tetragonal HgCdAgBSe4 in I-4 by DFT (r2SCAN) → theoretical Eg (direct) 0.354 eV
Al4SiO8 in C2/m, -3.6% biaxial strain in the (001) plane by DFT (r2SCAN) → volume per atom 9.0 Å3/atom
Rh3CuAl4 in Pmmm by M06-SX → theoretical bandgap 0.00 eV
orthorhombic Ta2Eu2O7 in Cmcm by PBE+U → maximum atom-resolved spin moment 6.720 μB